Calculated properties

K<sub>2</sub>IrMoO<sub>6</sub> (potassium iridium molybdenum oxide) (P4/mmm, No. 123); PET-OMat-S (machine-learned potential); lowest optical phonon frequency at Γ (imaginary shown as negative) 54.19 1/cm
HgCd<sub>2</sub>STe<sub>2</sub> (P3m1, No. 156); Stillinger-Weber (force field); lowest optical phonon frequency at Γ (imaginary shown as negative) 39.65 1/cm
CdZn<sub>2</sub>Te<sub>3</sub> (cadmium zinc telluride) (I-4m2, No. 119), sheared by +1.5% between the [001] and [110] axes; Stillinger-Weber (force field); lowest optical phonon frequency at Γ (imaginary shown as negative) 60.81 1/cm
Sn<sub>2</sub>ZrSiO<sub>6</sub> (Amm2, No. 38); MACE-MPA-0 (machine-learned potential); lowest optical phonon frequency at Γ (imaginary shown as negative) -50.25 1/cm
InGa2N3 (I-4m2), +2% biaxial strain in the (001) plane, other dimensions held; GFN1-xTB (tight binding); lowest optical phonon frequency at Γ (imaginary shown as negative) 90.01 1/cm
Mn-Co-Ga-Sn compound Mn<sub>2</sub>Co<sub>4</sub>GaSn (R-3m, No. 166); MACE-MPA-0 (machine-learned potential); lowest optical phonon frequency at Γ (imaginary shown as negative) 117.2 1/cm
MgCdZnO<sub>3</sub> (magnesium cadmium zinc oxide) (P3m1, No. 156); revPBE; lowest optical phonon frequency at Γ (imaginary shown as negative) 54.80 1/cm
PdNi<sub>3</sub>Si<sub>4</sub> (palladium nickel silicide) (Pm, No. 6); MACE-MPA-0 (machine-learned potential); lowest optical phonon frequency at Γ (imaginary shown as negative) 117.2 1/cm
SrOs<sub>4</sub>Sb<sub>12</sub> (strontium osmium antimonide) (Im-3, No. 204); PET-OMAD-S (machine-learned potential); lowest optical phonon frequency at Γ (imaginary shown as negative) 39.89 1/cm
MoSnSi (P3212), -3% biaxial strain in the (0001) plane, other dimensions held; MACE-MPA-0 (machine-learned potential); lowest optical phonon frequency at Γ (imaginary shown as negative) 88.31 1/cm
Ga<sub>3</sub>AlSb<sub>3</sub>As (Amm2, No. 38); MACE-MPA-0 (machine-learned potential); lowest optical phonon frequency at Γ (imaginary shown as negative) 46.52 1/cm
IrNiCu2 (P4mm); SevenNet-l3i5 (machine-learned potential); lowest optical phonon frequency at Γ (imaginary shown as negative) 83.49 1/cm
Ge<sub>5</sub>Si<sub>3</sub> (P3m1, No. 156), biaxially strained by +1.5% in the (0001) plane, cell otherwise fixed; Tersoff (force field); lowest optical phonon frequency at Γ (imaginary shown as negative) 77.75 1/cm
HfMoN2 (P-6m2), +2% biaxial strain in the (0001) plane, other dimensions held; r2SCAN meta-GGA; lowest optical phonon frequency at Γ (imaginary shown as negative) 78.41 1/cm
wurtzite GaP (P6<sub>3</sub>mc, No. 186); GGA-PBE; lowest optical phonon frequency at Γ (imaginary shown as negative) 77.32 1/cm
Fe<sub>4</sub>SeTe<sub>3</sub> (P-6m2, No. 187); PET-OMat-S (machine-learned potential); lowest optical phonon frequency at Γ (imaginary shown as negative) 48.56 1/cm